First-principles data

NbVPt8 (Cmmm, #65) / SCAN+rVV10 / enthalpy of formation -0.44 eV per atom
AgAu5In (Cm) / r²SCAN / enthalpy of formation -0.11 eV per atom
Ba3MoO6 (R-3, #148) / r²SCAN / enthalpy of formation -2.75 eV per atom
ordered TiSi0.5Ge1.5 (Amm2, #38) / r²SCAN / enthalpy of formation -0.22 eV per atom
LaLiAuAg (R3m, #160) / HSE / enthalpy of formation -0.38 eV per atom
Tl2PtBr4Cl2 (I4/mmm, #139) / PET-OMAD-S (machine-learned potential) / enthalpy of formation -0.73 eV per atom
Be3MgSeTe3 (R3m, #160) / SevenNet-l3i5 (machine-learned potential) / enthalpy of formation -0.51 eV per atom
In4N2PAs (R3m, #160) / MS-PBEl (remark: doubtful: it includes the strain energy of another functional's geometry) / enthalpy of formation 0.19 eV per atom
Ti2Ru5Ir (Amm2, #38) / HSE / enthalpy of formation -0.35 eV per atom
BaCaZn2Ge2 (P-3m1) / r²SCAN / enthalpy of formation -0.61 eV per atom
NaVOBr3Cl (P1, #1) / r2SCAN+rVV10 / enthalpy of formation -1.65 eV per atom
Sn2ZrS2Se4 (P-3m1) / HSE (remark: doubtful: it includes the strain energy of another functional's geometry) / enthalpy of formation -0.83 eV per atom
BaSr3Mg4 (Im-3m) / GGA-PBEsol / enthalpy of formation -0.06 eV per atom
CdTl4Sb4S (R3m) / HSE / enthalpy of formation -0.03 eV per atom
K2TeI4 (I4/mmm, #139) / LDA / enthalpy of formation -1.17 eV per atom
NaAgSe (F-43m, #216) / r²SCAN / enthalpy of formation -0.70 eV per atom